Calculations on a surface Ti atom (bonded to 8 Si, and to C of the adsorbate; 0.1 Å above the adsorbate-free surface's top heavy atom) beside intact adsorbed MgCp2 on bare TiSi$_{2}$ (001) substrate (C54 phase) (adsorption density 0.64 nm⁻²) with r2SCAN ΔSCF on r2SCAN+rVV10 geometries (remark: its lab check passed, but had no case like this; the thin slab distorts; the surface is metastable, as it has a lower form; partly dissociated, with a bond stretched by over 18%) yield a titanium 2p3/2 core-electron binding energy shift (ΔCEBE) from the same level in the substrate of 0.73 eV, an initial-state part of BE(Ti 2p3/2) − BE(substrate Ti 2p3/2) of 1.07 eV and a core-hole screening contribution to the Ti 2p3/2 BE shift relative to the substrate signal of -0.34 eV.
With RPBE ΔSCF on r2SCAN+rVV10 geometries, we obtain for a surface Ti atom (bonded to 5 N, and to F of the adsorbate; 0.1 Å above the adsorbate-free surface's top heavy atom) beside reacted HF (split into F (on Ti) and H (on Ti)) on pristine TiN (100) facet (adsorption density 0.86 nm⁻²) (remark: its lab check passed, but had no case like this; other products may be lower) a titanium 2p3/2 core-electron binding energy shift (ΔCEBE) from the same level in the substrate of 0.83 eV.